{"compound": "MgPtF₆", "space_group": "R3̄", "system": "at 300 K", "method": "DFT (r2SCAN)", "lattice thermal conductivity along the a axis [W/mK]": 9.1, "κ_lat (b axis) [W/mK]": 9.1, "κ_L,c [W/mK]": 13}
{"compound": "LaSeF", "space_group": "P-6m2", "system": "at 600 K", "method": "DFT (r2SCAN)", "lattice thermal conductivity along the a axis [W/mK]": 3.4, "κ_lat (b axis) [W/mK]": 3.4, "κ_L,c [W/mK]": 3.1}